First-principles data

We ran WC on Nb2TiGe2 in P4/mbm and found that its computed bandgap energy is 0.0 eV.

We ran r²SCAN on the (11-20) surface of Ni-Cu-Al compound Ni2CuAl5 in R3m (6.9 Å film) and found that its computed bandgap energy is 0.0 eV.

When the (1 0 0) surface of V-Mo compound V5Mo7 in C2/m (12.9 Å film) is calculated with HSE12s, the computed bandgap energy is 0.0 eV.

When the (0 0 1) surface of chi-C2Fe5 (12.2 Å film) is calculated with HSE, the computed bandgap energy is 0.0 eV.

We ran GGA-PBEsol on a (110) film of Sr4ZnIn (about 8 Å thick, with Ga for the outermost In) and found that its computed bandgap energy is 0.0 eV.

We ran HSE on the Nb-Rh compound NbRh in P4/mmm and found that its computed bandgap energy is 0.0 eV. In the lab, NbRh (P4/mmm) shows a band gap of 0 eV (L1_0, a metal, no gap).

We ran HSE12s on HfS2Se3TeZr2 in Cm and found that its computed bandgap energy is 0.6 eV.

We ran BEEF-vdW on the (1 0 0) surface of Nb-Pd compound Nb2Pd in I4/mcm (12.6 Å film) and found that its computed bandgap energy is 0.0 eV.

We ran HSE on the (1 1 0) surface of Hf-Zr-Zn compound HfZr4Zn5 in P4/mmm (7.0 Å film) and found that its computed bandgap energy is 0.0 eV.

We ran HSE on Al4PAs2Sb in I-42m and found that its computed bandgap energy is 1.8 eV.

When the (1 1 0) surface of V-Mo compound V2Mo in I4/mmm (8.5 Å film) is calculated with HSE, the computed bandgap energy is 0.0 eV.

When a film, in (001) orientation, of Ta-Pt-Ni compound Ta2Pt4Ni3 (about 8 Å thick (on the ordered crystal's own axes), with Pd for the outermost Ni) is calculated with HSE, the computed bandgap energy is 0.0 eV.

We ran GGA-PBEsol on the Co-Pt-Ni compound CoPt2Ni9 in P-3m1 and found that its computed bandgap energy is 0.0 eV.

When the (1 0 0) surface of Ru-Co-Ni compound RuCoNi in I4mm (10.2 Å film) is calculated with HSE, the computed bandgap energy is 0.0 eV.

When the (100) surface of Hf2Cu2Ga in P4/mbm (13.0 Å film) is calculated with HISS, the computed bandgap energy is 0.0 eV.

When the (1 0 0) surface of YFe4As2 (yttrium iron arsenide) in P42/mnm (3.6 Å film) is calculated with HISS, the computed bandgap energy is 0.0 eV.

We ran N12 on the V-W-Mo compound V3W2Mo3 in Immm and found that its computed bandgap energy is 0.0 eV.

When the (11-20) surface of Ga-Al compound GaAl5 in P-6m2 (4.3 Å film) is calculated with optB88-vdW, the computed bandgap energy is 0.0 eV.

We ran r²SCAN on the (11-20) surface of Mg2YCu2Ge2 (magnesium yttrium copper germanide) in R-3m (10.5 Å film) and found that its computed bandgap energy is 0.0 eV.

When Mg4Zr4Pd3Pt5 in Cm is calculated with LDA, the computed bandgap energy is 0.0 eV.

When the (100) surface of Ta2Mo9 in P-1 (15.5 Å film) is calculated with HISS+SOC, the computed bandgap energy is 0.0 eV.

We ran HSE12s on the Mg-Ta-Pd compound Mg3TaPd4 in P4/mmm and found that its computed bandgap energy is 0.0 eV.

When the Ca-Pt-Au compound CaPt2Au4 in I4/mmm is calculated with LDA, the computed bandgap energy is 0.0 eV.

When Pd5Au in C2/m is calculated with HSE12s, the computed bandgap energy is 0.0 eV.

When the (1 1 0) surface of Zr-Nb-Mo compound ZrNb2Mo in P4/mmm (9.1 Å film) is calculated with r2SCAN+SOC, the computed bandgap energy is 0.0 eV.

We ran HSE on Lu4ZrTi3O14 (lutetium zirconium titanium oxide) in R-3m and found that its computed bandgap energy is 4.3 eV.

When the (11-20) surface of MgLaSc2Pd4 in R-3m (11.4 Å film) is calculated with HSE03, the computed bandgap energy is 0.0 eV.

We ran HISS on Zr3N2 (zirconium nitride) in Immm and found that its computed bandgap energy is 0.0 eV.

When the La-Pd-Sn compound LaPd3Sn in Imma is calculated with GGA-PBEsol, the computed bandgap energy is 0.0 eV.

We ran HSE on NaRhSe2 (sodium rhodium selenide) in R-3m and found that its computed bandgap energy is 1.6 eV.

We ran HSE on the (0 0 1) surface of KAs (potassium arsenide) in P212121 (11.5 Å film) and found that its computed bandgap energy is 1.3 eV.

When the (1 1 0) surface of Cr-Al compound Cr4Al in I4/m (18.1 Å film) is calculated with HSE, the computed bandgap energy is 0.0 eV.